[DFT-PBE] MoPtSi in F-43m, no. 216: average volume per atom = 17.3 A^3/atom
[DFT-PBE] NbMoSe2Te2 in P2/m: formation energy from the elements = -0.46 eV/atom
[DFT-PBE] ordered TaW0.5Mo1.5C3 in Cm, no. 8, +3% strain applied along the [001] axis: average volume per atom = 10.9 A^3/atom
[DFT-PBE] AuPSn2O6 in Pmm2: lattice parameter along the a axis = 3.994 Å, lattice parameter b = 8.317 Å, lattice parameter c = 4.047 Å, D_calc = 6.934 g cm⁻³, mean nearest-neighbour (NN) spacing = 1.985 Å